Within r2SCAN ΔSCF, a hydroxyl's O at interstitial H (charge -1; with two electrons trapped on metals) in amorphous In-Ga-Zn-O (In:Ga:Zn = 2:1:2) (remark: a learned potential made the glass; most sites may ionize in a larger cell; some sites aren't minima in HSE06; most sites include a lasting rearrangement of the glass; most sites are probably less stable than at charge +1) is found to have a scatter (1σ) of the core-level O 1s binding-energy shift (over 30 sites) of 0.44 eV.